DFT results

harmonic transition-state theory on r²SCAN+rVV10//rev-vdW-DF2 run on Cl-precovered Mo(110) (8.9 × 10¹⁴ Cl cm⁻²): H2* → 2 H*, simulation cell of 1.12 nm² in the surface plane (remark: the same calculation in rev-vdW-DF2 missed its lab check on clean surfaces' barriers; the layer rearranges into a higher form than its reference, and a lower one may exist) finished: log10 of the reverse reaction rate per site in s⁻¹ at unit coverages and 300 °C = 4.5
PBEsol on r²SCAN+rVV10 geometries run on a shorted capacitor of polar (Pca21) ZrO2 (111) between Al(111) electrodes, 6 cation planes thick, fcc Al strained to fit the film, abrupt single-domain model, polarization counted from cubic fluorite (remark: the same calculation in HSE06 missed its lab check) finished: Schottky barrier for electrons ΦBn (P away from the contact) = 0.68 eV, n-type SBH (polarization into the interface) = 0.79 eV, hole injection barrier at the electrode from which the polarization points away = 3.16 eV, depth of the valence-band maximum below the electrode Fermi level (P toward the interface) = 3.05 eV
transition-state theory on r²SCAN+rVV10 run on amorphous SiO2 with 4.1 OH per nm², reaction O-H* + Ru(EtCp)(NC4H4) → O-Ru(EtCp)* + pyrrole (Ru(EtCp)(NC4H4) = (ethylcyclopentadienyl)(pyrrolyl)ruthenium) at a full inhibitor layer of acetic acid (bound by AcOH + OH* → C2H3O2* + H2O; 3.4 per nm²), less one molecule per cell,, 1.45 nm² cell, gas at 10 Pa (remark: not checked against measurements; one patch of a glass that a learned potential made; the slab has a lower form; with estimated vibrations) finished: log10 of net reaction events per site per second at 150 °C, disregarding competing reactions = -7.1, log10 of net reaction events per site per second at 250 °C, disregarding competing reactions = -6.1, log10 of net reaction events per site per second at 350 °C, disregarding competing reactions = -5.5
RPBE//r²SCAN+rVV10 run on (0001) surface of cobalt with one adatom, reaction Co* + H(Me2amd)(g) → Co(Me2amd)* + 0.5 H2(g) (Me2amd = N,N'-dimethylacetamidinate) at the added Co atom (originally bonded to 3 Co), lateral cell area of 1.31 nm² (remark: not checked against measurements; a state may be metastable) finished: energy of reaction for ligand uptake = -0.08 eV
r²SCAN+rVV10 run on 4-atom Pd nanocluster on the CH3-capped Si(111) surface, one CH3 per top Si atom (remark: this method missed its lab check; reactions weren't searched for, so a lower one may exist) finished: energy of a surface-bond-breaking form relative to the ground-state intact form = -6.30 eV
HSE06 ΔSCF run on Si3N4 with an overlayer of SiO2, Si atom (bonded to 4 N at 1.69 to 2.03 Å; 2.9 Å from the defect's centre; 5.2 Å into the amorphous Si3N4 from the interface) at an N vacancy (charge +1; 5.8 Å into the amorphous Si3N4 from the interface) in a stack (remark: atoms' shifts narrowly missed their lab check; one small model of the interface; atoms move off their sites; the frozen core made Si's shifts 12% too large in test molecules) finished: defect-induced shift in the Si 2p binding energy of the same atom = 0.66 eV
DD-PBE0 on HSE06 geometries run on 3C-SiC, B_C defect, 3C polytype, charge 0, spin 1/2, about C1 symmetry, nucleus: Si with 3 C at 1.89 to 1.90 Å and 1 B at 1.92 Å, 1.92 Å from the atom with the most spin (remark: the isotropic part lacks core polarization) finished: A_iso(²⁹Si) = 18.8 MHz, ²⁹Si anisotropic hyperfine parameter b (with A∥ = a + 2b) = -0.12 MHz
HSE06-D3(BJ)//r²SCAN+rVV10 run on Mo native oxide, modeled as a-MoO3 with 4.1 OH/nm², reaction O-[C6H11]* + MoCl5 → O-MoCl4* + [C6H11]Cl at a full inhibitor layer of 3-hexyne (bound by hexyne + H* → C6H11*; 2.7 per nm²), less one molecule per cell,, lateral cell area: 1.46 nm² (remark: not checked against measurements; a structure isn't fully relaxed; one patch of a glass that a learned potential made) finished: ΔEr for forming the adsorbed products from the non-interacting reactants = 0.04 eV